{"compound": "La5Y2In4", "space_group": "P2/m", "method": "r²SCAN", "log moment slope with log volume": 2.39, "hydrostatic bulk modulus [GPa]": 43.5}
{"compound": "RhNpRuO6", "space_group": "P-31c", "method": "r2SCAN+U", "net magnetic moment [μB per atom]": 0.00}
{"compound": "cubic Ni3FeSe4", "space_group": "P-43m, cubic", "method": "r²SCAN", "interband ε2 (0.5 eV)": 33, "interband ε2 (0.75 eV)": 20, "interband ε2 (1 eV)": 14, "interband ε2 (1.25 eV)": 8.0, "interband ε2 (1.5 eV)": 14, "interband ε2 (2 eV)": 8.0}
{"compound": "SrMnF6", "space_group": "P-31c", "method": "HSE", "sizes of the largest moments within atomic spheres (Mn) [μB]": 2.53}